Calculated properties

ωB97M-V/SMD//B3LYP-D4 gives the aqueous cleavage of the Sn-O bond of Sn(OH)3-OSn(OH)3 (a cluster model of SnO2) by water (1 further explicit water, in pure water, hydrolysis) (remark: this method missed its lab check; the metal has fewer neighbors than in many solids, so may react far more easily than its film; the metal may hold too few waters; ωB97M-V's barriers on metals are below measured ones; forms with a further bridge, which can be much lower, were left out) a gas-phase electronic part of the Gibbs energy barrier at 25 °C of 34.8 kJ/mol, a continuum solvation part of the Gibbs energy barrier at 25 °C of -3.7 kJ/mol, a zero-point part of the Gibbs energy barrier at 25 °C of 0.5 kJ/mol, a thermal enthalpy part of the Gibbs energy barrier at 25 °C of -1.5 kJ/mol and an entropic (-TΔS) part of the Gibbs energy barrier at 25 °C of 1.8 kJ/mol.
ωB97M-V/SMD//B3LYP-D4 gives the aqueous cleavage of the Si-N bond of Si(OH)-NH at a corner of the cage Si4(NH)6, whose other corners bear H (a cluster model of silicon nitride) by HF (3 further explicit waters, etchant at 1 mol/L, associative path) (remark: this method missed its lab check; ωB97M-V's Si-N barriers are far below those from measured etch rates) a gas-phase electronic part of the Gibbs energy barrier at 25 °C of 48.1 kJ/mol, a continuum solvation part of the Gibbs energy barrier at 25 °C of -29.9 kJ/mol, a zero-point part of the Gibbs energy barrier at 25 °C of -1.5 kJ/mol, a thermal enthalpy part of the Gibbs energy barrier at 25 °C of 1.0 kJ/mol and an entropic (-TΔS) part of the Gibbs energy barrier at 25 °C of -2.7 kJ/mol.
ωB97M-V/SMD//B3LYP-D4 predicts that the Si-N bond-breaking reaction in wet etching of silicon nitride by aqueous F⁻ (cluster model SiF₃-NHSiH₃) (explicit solvation by 3 further H2O, 1 mol dm⁻³ etchant, by an associative mechanism) (remark: this method missed its lab check; ωB97M-V's Si-N barriers are far below those from measured etch rates) has a gas-phase electronic part of the Gibbs energy barrier at 25 °C of 73.8 kJ/mol, a continuum solvation part of the Gibbs energy barrier at 25 °C of -27.0 kJ/mol, a zero-point part of the Gibbs energy barrier at 25 °C of -6.9 kJ/mol, a thermal enthalpy part of the Gibbs energy barrier at 25 °C of -7.1 kJ/mol and an entropic (-TΔS) part of the Gibbs energy barrier at 25 °C of 16.9 kJ/mol.
ωB97M-V/SMD//B3LYP-D4 gives the aqueous cleavage of the Ga-O bond of Ga(OH)2(H2O)-OIn(OH)2(H2O) (a cluster model of an oxide of In, Ga, Zn or Sn, such as IGZO or ITO) by HF with H3O⁺ (3 further explicit waters, etchant at 1 mol/L, its parts already together, a path on which the metal first binds the new group) (remark: this method missed its lab check; the metal has fewer neighbors than in many solids, so may react far more easily than its film; the metal may hold too few waters; ωB97M-V's barriers on metals are below measured ones; forms with a further bridge, which can be much lower, were left out) a gas-phase electronic part of the Gibbs energy barrier at 25 °C of 136.9 kJ/mol, a continuum solvation part of the Gibbs energy barrier at 25 °C of -62.5 kJ/mol, a zero-point part of the Gibbs energy barrier at 25 °C of -17.0 kJ/mol, a thermal enthalpy part of the Gibbs energy barrier at 25 °C of -1.9 kJ/mol and an entropic (-TΔS) part of the Gibbs energy barrier at 25 °C of 1.7 kJ/mol.
ωB97M-V/SMD//B3LYP-D4 predicts that the aqueous cleavage of the Zn-O bond of Zn(OH)(H2O)2-OIn(OH)2(H2O) (a cluster model of an oxide of In, Ga, Zn or Sn, such as IGZO or ITO) by oxalic acid (3 extra explicit H2O, [etchant] = 1 M, incoming ligand coordinates to the metal first) (remark: this method missed its lab check; rough, as its top isn't a saddle; the metal has fewer neighbors than in many solids, so may react far more easily than its film; the metal may hold too few waters; ωB97M-V's barriers on metals are below measured ones; forms with a further bridge, which can be much lower, were left out) has a gas-phase electronic part of the Gibbs energy barrier at 25 °C of 51.2 kJ/mol, a continuum solvation part of the Gibbs energy barrier at 25 °C of -3.0 kJ/mol, a zero-point part of the Gibbs energy barrier at 25 °C of -5.0 kJ/mol, a thermal enthalpy part of the Gibbs energy barrier at 25 °C of -0.3 kJ/mol and an entropic (-TΔS) part of the Gibbs energy barrier at 25 °C of 0.3 kJ/mol.
ωB97M-V/SMD//B3LYP-D4 gives the cleavage of the Ge–Sn bond by aqueous HF₂⁻ in the GeH₃-SnH₃ cluster model of GeSn (explicit solvation by 3 extra waters, 1 molar etchant, direct channel, not via an adduct) (remark: this method missed its lab check) a gas-phase electronic part of the Gibbs energy barrier at 25 °C of 19.1 kJ/mol, a continuum solvation part of the Gibbs energy barrier at 25 °C of 62.2 kJ/mol, a zero-point part of the Gibbs energy barrier at 25 °C of -3.0 kJ/mol, a thermal enthalpy part of the Gibbs energy barrier at 25 °C of 3.0 kJ/mol and an entropic (-TΔS) part of the Gibbs energy barrier at 25 °C of 42.6 kJ/mol.
ωB97M-V/SMD//B3LYP-D4 gives Al–O bond cleavage in the aluminum silicate cluster model [Al(OH)₃–OSi(OH)₃]⁻ by aqueous HCl (pathway with the new ligand coordinating to the metal first, 3 additional explicit waters, preformed etchant complex at 1 mol/L) (remark: this method missed its lab check; the metal has fewer neighbors than in many solids, so may react far more easily than its film; the metal may hold too few waters; ωB97M-V's barriers on metals are below measured ones; forms with a further bridge, which can be much lower, were left out) a gas-phase electronic part of the Gibbs energy barrier at 25 °C of 49.5 kJ/mol, a continuum solvation part of the Gibbs energy barrier at 25 °C of 9.1 kJ/mol, a zero-point part of the Gibbs energy barrier at 25 °C of -9.3 kJ/mol, a thermal enthalpy part of the Gibbs energy barrier at 25 °C of -2.7 kJ/mol and an entropic (-TΔS) part of the Gibbs energy barrier at 25 °C of 5.6 kJ/mol.
ωB97M-V/SMD//B3LYP-D4 predicts that the aqueous cleavage of the Si-N bond of Si(OSiH3)3-NHSiH3 (a cluster model of silicon oxynitride) by H3PO4 (3 further explicit waters, etchant at 1 mol/L, associative path) (remark: this method missed its lab check; ωB97M-V's Si-N barriers are far below those from measured etch rates) has a gas-phase electronic part of the Gibbs energy barrier at 25 °C of -78.7 kJ/mol, a continuum solvation part of the Gibbs energy barrier at 25 °C of 50.4 kJ/mol, a zero-point part of the Gibbs energy barrier at 25 °C of 16.7 kJ/mol, a thermal enthalpy part of the Gibbs energy barrier at 25 °C of -5.2 kJ/mol and an entropic (-TΔS) part of the Gibbs energy barrier at 25 °C of 73.2 kJ/mol.
ωB97M-V/SMD//B3LYP-D4 gives the aqueous cleavage of the Si-H bond of Si(OH)-H on an edge of a ten-atom cage cut from silicon and capped with H, as on a (100) face (a cluster model of silicon) by F⁻ (explicit solvation by 3 further H2O, 1 mol dm⁻³ etchant, by an associative mechanism) (remark: this method missed its lab check) a gas-phase electronic part of the Gibbs energy barrier at 25 °C of -84.4 kJ/mol, a continuum solvation part of the Gibbs energy barrier at 25 °C of 106.3 kJ/mol, a zero-point part of the Gibbs energy barrier at 25 °C of 0.4 kJ/mol, a thermal enthalpy part of the Gibbs energy barrier at 25 °C of -5.1 kJ/mol and an entropic (-TΔS) part of the Gibbs energy barrier at 25 °C of 69.3 kJ/mol.
ωB97M-V/SMD//B3LYP-D4 gives the aqueous cleavage of the Si-N bond of Si(NH2)2F-NH2 (a cluster model of silicon nitride) by HF2⁻ (3 further explicit waters, etchant at 1 mol/L, associative path) (remark: this method missed its lab check; ωB97M-V's Si-N barriers are far below those from measured etch rates) a gas-phase electronic part of the Gibbs energy barrier at 25 °C of -37.3 kJ/mol, a continuum solvation part of the Gibbs energy barrier at 25 °C of 9.0 kJ/mol, a zero-point part of the Gibbs energy barrier at 25 °C of 17.8 kJ/mol, a thermal enthalpy part of the Gibbs energy barrier at 25 °C of -0.1 kJ/mol and an entropic (-TΔS) part of the Gibbs energy barrier at 25 °C of 49.7 kJ/mol.
ωB97M-V/SMD//B3LYP-D4 gives the aqueous VO(OH)₂-OVO(OH)₂ + HF + H₃O⁺ reaction (V–O cleavage, V₂O₅ cluster model) (pathway with the new ligand coordinating to the metal first, 3 additional explicit waters, preformed etchant complex at 1 mol/L) (remark: this method missed its lab check; the metal has fewer neighbors than in many solids, so may react far more easily than its film; the metal may hold too few waters; ωB97M-V's barriers on metals are below measured ones; forms with a further bridge, which can be much lower, were left out) a gas-phase electronic part of the Gibbs energy barrier at 25 °C of -66.8 kJ/mol, a continuum solvation part of the Gibbs energy barrier at 25 °C of 33.9 kJ/mol, a zero-point part of the Gibbs energy barrier at 25 °C of 18.0 kJ/mol, a thermal enthalpy part of the Gibbs energy barrier at 25 °C of -1.4 kJ/mol and an entropic (-TΔS) part of the Gibbs energy barrier at 25 °C of 61.1 kJ/mol.
ωB97M-V/SMD//B3LYP-D4 gives Si–Si scission by aqueous HF/CH3COOH in Si(SiH₃)F₂-SiH₃ (Si cluster model) (3 more waters included explicitly, 1 mol dm⁻³ etchant with its components already associated, proceeds associatively) (remark: this method missed its lab check; rough, as its top isn't a saddle; B3LYP-D4 and ωB97M-V disagree, so the saddle may be misplaced) a gas-phase electronic part of the Gibbs energy barrier at 25 °C of 69.8 kJ/mol, a continuum solvation part of the Gibbs energy barrier at 25 °C of -49.9 kJ/mol, a zero-point part of the Gibbs energy barrier at 25 °C of -1.8 kJ/mol, a thermal enthalpy part of the Gibbs energy barrier at 25 °C of 0.9 kJ/mol and an entropic (-TΔS) part of the Gibbs energy barrier at 25 °C of 54.1 kJ/mol.
ωB97M-V/SMD//B3LYP-D4 predicts that the aqueous cleavage of the Si-N bond of Si(NH2)2F-NHSiH3 (a cluster model of silicon nitride) by NH2OH (by its O) (3 further explicit waters, etchant at 1 mol/L, associative path) (remark: this method missed its lab check; probably overstates the barrier, as another protonated group would leave first; ωB97M-V's Si-N barriers are far below those from measured etch rates) has a gas-phase electronic part of the Gibbs energy barrier at 25 °C of 43.8 kJ/mol, a continuum solvation part of the Gibbs energy barrier at 25 °C of 23.9 kJ/mol, a zero-point part of the Gibbs energy barrier at 25 °C of -6.6 kJ/mol, a thermal enthalpy part of the Gibbs energy barrier at 25 °C of -1.5 kJ/mol and an entropic (-TΔS) part of the Gibbs energy barrier at 25 °C of 1.6 kJ/mol.
ωB97M-V/SMD//B3LYP-D4 predicts that acid hydrolysis of the Y–O bond in the Y₂O₃ cluster model Y(OH)F(H₂O)-OY(OH)₂(H₂O) by aqueous H₃O⁺ (3 more waters included explicitly, 1 mol dm⁻³ etchant, proceeds by hydrolysis) (remark: this method missed its lab check; the metal has fewer neighbors than in many solids, so may react far more easily than its film; the metal may hold too few waters; ωB97M-V's barriers on metals are below measured ones; forms with a further bridge, which can be much lower, were left out) has a gas-phase electronic part of the Gibbs energy barrier at 25 °C of 57.6 kJ/mol, a continuum solvation part of the Gibbs energy barrier at 25 °C of -26.6 kJ/mol, a zero-point part of the Gibbs energy barrier at 25 °C of 4.9 kJ/mol, a thermal enthalpy part of the Gibbs energy barrier at 25 °C of -5.7 kJ/mol and an entropic (-TΔS) part of the Gibbs energy barrier at 25 °C of 13.7 kJ/mol.
ωB97M-V/SMD//B3LYP-D4 predicts that the aqueous cleavage of the Si-H bond of SiH3-H by HF2⁻ (3 further explicit waters, etchant at 1 mol/L, associative path) (remark: this method missed its lab check) has a gas-phase electronic part of the Gibbs energy barrier at 25 °C of 29.9 kJ/mol, a continuum solvation part of the Gibbs energy barrier at 25 °C of -2.6 kJ/mol, a zero-point part of the Gibbs energy barrier at 25 °C of 5.9 kJ/mol, a thermal enthalpy part of the Gibbs energy barrier at 25 °C of 1.2 kJ/mol and an entropic (-TΔS) part of the Gibbs energy barrier at 25 °C of 35.1 kJ/mol.
ωB97M-V/SMD//B3LYP-D4 predicts that the aqueous cleavage of the Si-O bond of Si(CH3)3-OSiH3 (a cluster model of a low-k organosilicate) by NH2O⁻ (3 further explicit waters, etchant at 1 mol/L, associative path) (remark: this method missed its lab check) has a gas-phase electronic part of the Gibbs energy barrier at 25 °C of -50.4 kJ/mol, a continuum solvation part of the Gibbs energy barrier at 25 °C of 38.5 kJ/mol, a zero-point part of the Gibbs energy barrier at 25 °C of 11.4 kJ/mol, a thermal enthalpy part of the Gibbs energy barrier at 25 °C of -0.9 kJ/mol and an entropic (-TΔS) part of the Gibbs energy barrier at 25 °C of 55.3 kJ/mol.
ωB97M-V/SMD//B3LYP-D4 gives the aqueous etch step in which H2O cleaves the Si-Si bond of Si(GeH₃)(SiH₃)(OH)-SiH₃ (cluster model of SiGe) (microsolvated by 3 additional waters, in pure water, direct adduct-free channel) (remark: this method missed its lab check) a gas-phase electronic part of the Gibbs energy barrier at 25 °C of 145.5 kJ/mol, a continuum solvation part of the Gibbs energy barrier at 25 °C of -85.0 kJ/mol, a zero-point part of the Gibbs energy barrier at 25 °C of 1.6 kJ/mol, a thermal enthalpy part of the Gibbs energy barrier at 25 °C of -1.6 kJ/mol and an entropic (-TΔS) part of the Gibbs energy barrier at 25 °C of 47.6 kJ/mol.
ωB97M-V/SMD//B3LYP-D4 gives aqueous-phase oxidation by the HO₂⁻ anion of the Ge–H bond in SiGe modeled as a GeH(SiH₃)(OH)–H cluster (3 extra explicit H2O, [etchant] = 1 M, multistep oxidation pathway) (remark: this method missed its lab check; probably too high, as this functional overestimates saddles with a long O-O bond; ωB97M-V's barriers for Ge and SiGe are far above those from measured etch rates) a gas-phase electronic part of the Gibbs energy barrier at 25 °C of -2.1 kJ/mol, a continuum solvation part of the Gibbs energy barrier at 25 °C of 64.4 kJ/mol, a zero-point part of the Gibbs energy barrier at 25 °C of 1.7 kJ/mol, a thermal enthalpy part of the Gibbs energy barrier at 25 °C of 1.5 kJ/mol and an entropic (-TΔS) part of the Gibbs energy barrier at 25 °C of 48.1 kJ/mol.
ωB97M-V/SMD//B3LYP-D4 predicts that the aqueous cleavage of the Si-O bond of Si(OSi(OH)3)F2-OSi(OH)3 (a cluster model of SiO2) by OH⁻ (explicit solvation by 3 further H2O, 1 mol dm⁻³ etchant, by an associative mechanism) (remark: this method missed its lab check) has a gas-phase electronic part of the Gibbs energy barrier at 25 °C of 36.9 kJ/mol, a continuum solvation part of the Gibbs energy barrier at 25 °C of 16.4 kJ/mol, a zero-point part of the Gibbs energy barrier at 25 °C of -3.3 kJ/mol, a thermal enthalpy part of the Gibbs energy barrier at 25 °C of -1.5 kJ/mol and an entropic (-TΔS) part of the Gibbs energy barrier at 25 °C of 2.7 kJ/mol.
ωB97M-V/SMD//B3LYP-D4 gives hydrolytic Si–N scission by liquid H2O in a Si(OH)₃-NHSiH₃ cluster representing silicon nitride (pure water, 3 explicit water molecules added, via the associative pathway) (remark: this method missed its lab check; ωB97M-V's Si-N barriers are far below those from measured etch rates) a gas-phase electronic part of the Gibbs energy barrier at 25 °C of 27.4 kJ/mol, a continuum solvation part of the Gibbs energy barrier at 25 °C of 8.3 kJ/mol, a zero-point part of the Gibbs energy barrier at 25 °C of 4.8 kJ/mol, a thermal enthalpy part of the Gibbs energy barrier at 25 °C of -4.6 kJ/mol and an entropic (-TΔS) part of the Gibbs energy barrier at 25 °C of 53.0 kJ/mol.
ωB97M-V/SMD//B3LYP-D4 gives aqueous-phase silicon–oxygen bond cleavage by HF with participation of H₃O⁺ in hydrogen silsesquioxane modeled as the SiH₃–OSiH₃ cluster (3 more waters included explicitly, 1 mol dm⁻³ etchant with its components already associated, proceeds associatively) (remark: this method missed its lab check) a gas-phase electronic part of the Gibbs energy barrier at 25 °C of 17.0 kJ/mol, a continuum solvation part of the Gibbs energy barrier at 25 °C of -24.8 kJ/mol, a zero-point part of the Gibbs energy barrier at 25 °C of 13.8 kJ/mol, a thermal enthalpy part of the Gibbs energy barrier at 25 °C of 1.1 kJ/mol and an entropic (-TΔS) part of the Gibbs energy barrier at 25 °C of 48.1 kJ/mol.
ωB97M-V/SMD//B3LYP-D4 predicts that H₃PO₄-assisted hydrolysis of the Ge–Si bond in the SiGe cluster model GeH₂(SiH₃)-SiH₃ in aqueous solution (explicit solvation by 3 extra waters, 1 molar etchant, direct channel, not via an adduct) (remark: this method missed its lab check; ωB97M-V's barriers for Ge and SiGe are far above those from measured etch rates) has a gas-phase electronic part of the Gibbs energy barrier at 25 °C of 131.5 kJ/mol, a continuum solvation part of the Gibbs energy barrier at 25 °C of 28.8 kJ/mol, a zero-point part of the Gibbs energy barrier at 25 °C of -6.4 kJ/mol, a thermal enthalpy part of the Gibbs energy barrier at 25 °C of 0.8 kJ/mol and an entropic (-TΔS) part of the Gibbs energy barrier at 25 °C of 52.4 kJ/mol.
ωB97M-V/SMD//B3LYP-D4 predicts that HCl-mediated Si–O bond scission in the SiO₂ model cluster Si(OH)F₂-OSiH₃ in water (3 more waters included explicitly, 1 mol dm⁻³ etchant with its components already associated, proceeds associatively) (remark: this method missed its lab check) has a gas-phase electronic part of the Gibbs energy barrier at 25 °C of -8.3 kJ/mol, a continuum solvation part of the Gibbs energy barrier at 25 °C of 38.5 kJ/mol, a zero-point part of the Gibbs energy barrier at 25 °C of 3.8 kJ/mol, a thermal enthalpy part of the Gibbs energy barrier at 25 °C of 3.9 kJ/mol and an entropic (-TΔS) part of the Gibbs energy barrier at 25 °C of 44.1 kJ/mol.
ωB97M-V/SMD//B3LYP-D4 predicts that the cleavage of the Si–N bond by aqueous OH⁻ in the Si(NH₂)₃-N(CH₃)SiH₃ cluster model of SiCN (explicit solvation by 3 further H2O, 1 mol dm⁻³ etchant, by an associative mechanism) (remark: this method missed its lab check; ωB97M-V's Si-N barriers are far below those from measured etch rates) has a gas-phase electronic part of the Gibbs energy barrier at 25 °C of -58.0 kJ/mol, a continuum solvation part of the Gibbs energy barrier at 25 °C of 52.4 kJ/mol, a zero-point part of the Gibbs energy barrier at 25 °C of 12.9 kJ/mol, a thermal enthalpy part of the Gibbs energy barrier at 25 °C of -3.3 kJ/mol and an entropic (-TΔS) part of the Gibbs energy barrier at 25 °C of 60.3 kJ/mol.
ωB97M-V/SMD//B3LYP-D4 predicts that the aqueous oxidation of the Si-C bond of Si(OH)3-CH3 (a cluster model of a low-k organosilicate) by HO2⁻ (3 extra explicit H2O, [etchant] = 1 M, multistep oxidation pathway) (remark: this method missed its lab check; probably too high, as this functional overestimates saddles with a long O-O bond) has a gas-phase electronic part of the Gibbs energy barrier at 25 °C of 111.5 kJ/mol, a continuum solvation part of the Gibbs energy barrier at 25 °C of 9.4 kJ/mol, a zero-point part of the Gibbs energy barrier at 25 °C of -0.1 kJ/mol, a thermal enthalpy part of the Gibbs energy barrier at 25 °C of -3.5 kJ/mol and an entropic (-TΔS) part of the Gibbs energy barrier at 25 °C of 10.8 kJ/mol.
ωB97M-V/SMD//B3LYP-D4 gives the breaking of the Si-Ge bond in a cluster model of SiGe, Si(SiH₃)₂(OH)-GeH₃, on reaction with F⁻ in the aqueous phase (explicit solvation by 3 further H2O, 1 mol dm⁻³ etchant, by an associative mechanism) (remark: this method missed its lab check; rough, as its top isn't a saddle; a lower path may exist; ωB97M-V's barriers for Ge and SiGe are far above those from measured etch rates) a gas-phase electronic part of the Gibbs energy barrier at 25 °C of -53.0 kJ/mol, a continuum solvation part of the Gibbs energy barrier at 25 °C of 46.7 kJ/mol, a zero-point part of the Gibbs energy barrier at 25 °C of 5.4 kJ/mol, a thermal enthalpy part of the Gibbs energy barrier at 25 °C of -1.1 kJ/mol and an entropic (-TΔS) part of the Gibbs energy barrier at 25 °C of 56.8 kJ/mol.
ωB97M-V/SMD//B3LYP-D4 gives the aqueous cleavage of the Si-Si bond of SiH2(OH)-SiH3 (a cluster model of silicon) by HF2⁻ (3 further explicit waters, etchant at 1 mol/L, associative path) (remark: this method missed its lab check) a gas-phase electronic part of the Gibbs energy barrier at 25 °C of -73.5 kJ/mol, a continuum solvation part of the Gibbs energy barrier at 25 °C of 75.3 kJ/mol, a zero-point part of the Gibbs energy barrier at 25 °C of 7.9 kJ/mol, a thermal enthalpy part of the Gibbs energy barrier at 25 °C of -0.6 kJ/mol and an entropic (-TΔS) part of the Gibbs energy barrier at 25 °C of 51.0 kJ/mol.
ωB97M-V/SMD//B3LYP-D4 predicts that the aqueous cleavage of the P-O bond of [PH(O)2-OCH2CH3]⁻ by OH⁻ (explicit solvation by 3 further H2O, 1 mol dm⁻³ etchant, by an associative mechanism) (remark: this method missed its lab check; continuum solvation is poor at so high a charge) has a gas-phase electronic part of the Gibbs energy barrier at 25 °C of 308.3 kJ/mol, a continuum solvation part of the Gibbs energy barrier at 25 °C of -264.9 kJ/mol, a zero-point part of the Gibbs energy barrier at 25 °C of 17.0 kJ/mol, a thermal enthalpy part of the Gibbs energy barrier at 25 °C of -2.6 kJ/mol and an entropic (-TΔS) part of the Gibbs energy barrier at 25 °C of 59.2 kJ/mol.
ωB97M-V/SMD//B3LYP-D4 gives cleavage of the Si–C bond in Si(CH₃)₂(OH)-CH₃, a molecular model of low-k organosilicate glass, by the HF₂⁻ ion in water (explicit solvation by 3 extra waters, 1 molar etchant, direct channel, not via an adduct) (remark: this method missed its lab check; B3LYP-D4 and ωB97M-V disagree, so the saddle may be misplaced) a gas-phase electronic part of the Gibbs energy barrier at 25 °C of 54.8 kJ/mol, a continuum solvation part of the Gibbs energy barrier at 25 °C of 51.5 kJ/mol, a zero-point part of the Gibbs energy barrier at 25 °C of 2.5 kJ/mol, a thermal enthalpy part of the Gibbs energy barrier at 25 °C of 1.7 kJ/mol and an entropic (-TΔS) part of the Gibbs energy barrier at 25 °C of 49.0 kJ/mol.
ωB97M-V/SMD//B3LYP-D4 predicts that the breaking of the Ge-Si bond in a cluster model of SiGe, GeH(SiH₃)₂-SiH₃, on reaction with F⁻ in the aqueous phase (explicit solvation by 3 extra waters, 1 molar etchant, direct channel, not via an adduct) (remark: this method missed its lab check; ωB97M-V's barriers for Ge and SiGe are far above those from measured etch rates) has a gas-phase electronic part of the Gibbs energy barrier at 25 °C of 55.8 kJ/mol, a continuum solvation part of the Gibbs energy barrier at 25 °C of 71.4 kJ/mol, a zero-point part of the Gibbs energy barrier at 25 °C of -8.6 kJ/mol, a thermal enthalpy part of the Gibbs energy barrier at 25 °C of 0.5 kJ/mol and an entropic (-TΔS) part of the Gibbs energy barrier at 25 °C of 54.2 kJ/mol.
ωB97M-V/SMD//B3LYP-D4 gives the aqueous cleavage of the Si-O bond of Si(OH)F2-OSiH3 (a cluster model of SiO2) by water (3 further explicit waters, in pure water, associative path) (remark: this method missed its lab check) a gas-phase electronic part of the Gibbs energy barrier at 25 °C of 2.8 kJ/mol, a continuum solvation part of the Gibbs energy barrier at 25 °C of -16.2 kJ/mol, a zero-point part of the Gibbs energy barrier at 25 °C of 8.2 kJ/mol, a thermal enthalpy part of the Gibbs energy barrier at 25 °C of -2.5 kJ/mol and an entropic (-TΔS) part of the Gibbs energy barrier at 25 °C of 48.9 kJ/mol.
ωB97M-V/SMD//B3LYP-D4 gives the aqueous cleavage of the Si-Si bond of SiH(OSiH3)2-SiH3 (a cluster model of silicon's native oxide) by F⁻ (explicit solvation by 3 further H2O, 1 mol dm⁻³ etchant, by an associative mechanism) (remark: this method missed its lab check; B3LYP-D4 and ωB97M-V disagree, so the saddle may be misplaced) a gas-phase electronic part of the Gibbs energy barrier at 25 °C of -102.3 kJ/mol, a continuum solvation part of the Gibbs energy barrier at 25 °C of 75.7 kJ/mol, a zero-point part of the Gibbs energy barrier at 25 °C of 10.9 kJ/mol, a thermal enthalpy part of the Gibbs energy barrier at 25 °C of -4.8 kJ/mol and an entropic (-TΔS) part of the Gibbs energy barrier at 25 °C of 69.2 kJ/mol.